formula, space group, theory, result
triclinic AgCu3F7, "P-1, triclinic", r2SCAN, elastic constant (C44) 28.2 GPa; elastic constant (C55) 21.2 GPa; elastic constant (C66) 24.1 GPa; elastic constant (C14) -5.3 GPa; elastic constant (C15) -2.4 GPa; elastic constant (C16) -29.5 GPa
hexagonal Ba4Au3Ge5, "P-6m2, hexagonal", r2SCAN, "electrons per atom (filled shells, Ba 5p) 6.0; band centre from the Fermi level (filled shells, Ba 5p) -13.58 eV; electrons per atom (filled shells, Au 5d) 9.7; band centre from the Fermi level (filled shells, Au 5d) -4.66 eV; electrons per atom (filled shells, Ge 4s) 1.6; band centre from the Fermi level (filled shells, Ge 4s) -8.11 eV"
orthorhombic BaPdSe2, "Cmcm, orthorhombic", HSE06, computed band gap 1.02 eV
tetragonal Sc5GaAl2, "I4/mcm, tetragonal", r2SCAN, energy of formation -0.41 eV per atom